Computed values

formula, case, functional, remark, q for E_VBM ≤ E_F ≤ E_CBM in a-InGaZnO4 [e]
near-interface Sn_Ga in an a-Al2O3/a-InGaZnO4 stack, "a-InGaZnO4 side of interface 1, d = 0.6 Å", r²SCAN, one site in one model; shallow levels aren't counted, 1
Sn on Ga's site near the interface of amorphous SiO2 on amorphous InGaZnO4, 2.6 Å into the amorphous InGaZnO4 from interface 1, TASK, one site in one model; shallow levels aren't counted, 1
V_O near the a-HfO2/a-InGaZnO4 interface, "z = 5.6 Å into a-HfO2 (z = 0 at interface 2), bonding neighbors: 3 Hf", TASK, one site in one model; shallow levels aren't counted; the defect moves or rebonds away from this site; a lower structure may be missing, 2